First-principles data

| Formula | Theory | Valence offset (film less substrate) [eV] | Conduction offset (film less substrate) [eV] |
|---|---|---|---|
| trigonal germanium dioxide (10-11)/hafnium germanate (001) | r2SCAN+rVV10 with HSE06 band edges | 0.0749 | -0.736 |